Calculated properties

Task: estimate the TASK result for oxygen vacancy (V_O) close to the interface between amorphous La2O3 and amorphous SiO2 (a-SiO2 side of interface 1, d = 6.0 Å) (remark: one site in one model; a metastable level in HSE06; the same calculation in HSE06 missed its lab check).
Answer: ε(-1/-2) − E_VBM, a-La2O3 4.08 eV